First-principles data

Al3SbAs2 [No. 156], ε_biax = -4.5% in the (0001) plane, all other strains zero by DFT (PBE) => energy relative to the unstrained cell 53.37 meV/atom, mean in-plane stress, positive in tension -8.086 GPa
Li2CdGeS4 [No. 31] by PBE+D3(BJ)+U => calculated smallest direct gap 2.392 eV; vs expt.: band gap 3.15 eV
VNbCP [R3m] by PET-OMAD-S (machine-learned potential) => lowest optical phonon at the zone centre (negative if imaginary) 207.8 cm⁻¹
ZrGeO4 [No. 4] by DFT (PBEsol) (remark: doubtful: it includes the strain energy of another functional's geometry) => energy of formation -2.55 eV/atom
WTiO4 [No. 65] by CHGNet 0.3.0 (machine-learned potential) (remark: doubtful: it relaxed to a cell whose proportions differ from the given one's by over 8%) => lowest optical phonon at the zone centre (negative if imaginary) -185.8 cm⁻¹
InSe, sheet by DFT (PBEsol) => ionization energy 6.01 eV
SnBi2Se2S [No. 44], uniaxial strain ε = +0.5% along [010] by DFT (PBE) => lattice constant a 4.604 Å, lattice constant b 6.105 Å, lattice constant c 11.76 Å, density 7.303 g/cm³, mean distance to the nearest neighbour 2.982 Å, shortest distance from Sn to its first shell of neighbours 2.968 Å
FeCo3 [No. 123], +1% biaxial strain parallel to (100) by DFT (PBE) => lattice constant c 7.207 Å, density 8.491 g/cm³, mean distance to the nearest neighbour 2.489 Å, shortest distance from Fe to its first shell of neighbours 2.491 Å, longest distance from Fe to its first shell of neighbours 2.573 Å, strain normal to the (100) plane -0.714 %
Co3PdSi8 [Pmmm] by revPBE => density of states within about 0.4 eV of the Fermi level 0.281 states/eV per atom
Gd2AuSn4 [No. 115], cell parameters taken from Gd2AuBi4 by DFT (PBEsol) => net moment 2.01 μB/atom
SnSiO4 [Cc], -1.5% uniaxial strain along [100], other dimensions held by DFT (PBE) => mean distance to the nearest neighbour 1.738 Å, shortest distance from Si to its first shell of neighbours 1.622 Å, longest distance from Si to its first shell of neighbours 1.638 Å
Cd3PbSe4 [No. 221], cell parameters taken from BaCd3Se4 by DFT (PBE) => calculated band gap 0.00 eV
MoReS4 [No. 8], uniaxial strain ε = -2.4% along [010] by PBE+D3(BJ) => volume 16.9 Å³/atom
Hf3CN2 [C2/m] by LAK => density of states within about 0.4 eV of the Fermi level 0.229 states/eV per atom
B2NSb [No. 160] by DFT (r2SCAN) => density of states within about 0.2 eV of the Fermi level 0.184 states/eV per atom, mean Fermi velocity 4.710 10⁵ m/s
Pt2Pd2GeSi3 [No. 6], +1% biaxial strain parallel to (001) by DFT (PBE) => volume 15.8 Å³/atom
L12 Fe3Au by WC => volume 13.0 Å³/atom
HfZrS4 [No. 11] by CHGNet 0.3.0+D3(BJ) (machine-learned potential) => volume 19.7 Å³/atom
MnGa2Al [No. 225], cell parameters taken from MnPt2Al by revPBE => density of states within about 0.2 eV of the Fermi level 0.700 states/eV per atom, mean Fermi velocity 5.055 10⁵ m/s, spin polarisation near the Fermi level -39.46 %, largest spin moment on one atom 3.249 μB
Sr2ZrTiO6 [P4/mmm] by DFT (r2SCAN) (remark: doubtful) => mean electron mass 0.73 m_e
rutile-type PdF2 [No. 136] by DFT (r2SCAN) => calculated band gap 0.00 eV
ZnMnS2 [R3m] by DFT (r2SCAN) (remark: not the ground state) => mean electron mass 1.30 m_e
HfTiO4 [No. 12] by DFT (PBE) => volume 13.1 Å³/atom
VTaC2 [P-6m2] by DFT (r2SCAN) => energy of formation -0.48 eV/atom
CdSnO2 [P4mm], at 1 GPa by vdW-DF-C09 (remark: doubtful: it relaxed to a cell whose proportions differ from the given one's by over 8%) => mean electron mass 0.37 m_e
Ba3SrNb2O9 [No. 194], uniaxial strain ε = -1.5% along [1-100] by DFT (PBEsol) (remark: doubtful) => mean electron mass 1.57 m_e
CoPd2Si6 [No. 164] by MACE-MPA-0 (machine-learned potential) (remark: doubtful: it relaxed to a cell whose proportions differ from the given one's by over 8%) => elastic constant C11 173.1 GPa, elastic constant C12 124.9 GPa, elastic constant C13 124.1 GPa, elastic constant C33 190.2 GPa, elastic constant C44 -59.96 GPa
YGaAlN3 [No. 4] by DFT (PBEsol) => energy relative to the Cc order -0.388 meV/atom
rock-salt TiC [No. 225], ε_biax = +1.5% in the (001) plane, all other strains zero by PW91 => density of states within about 0.2 eV of the Fermi level 0.150 states/eV per atom, mean Fermi velocity 5.659 10⁵ m/s
ReSSe, free-standing 2D crystal by DFT (LDA) => density of states within about 0.2 eV of the Fermi level 0.268 states/eV per atom
Hg3SSe2 [I-4m2] by SevenNet-0 (machine-learned potential) => bulk modulus 44 GPa
A15 Nb3Pt [Pm-3n], at 8 GPa by DFT (PBEsol) => density of states within about 0.2 eV of the Fermi level 1.156 states/eV per atom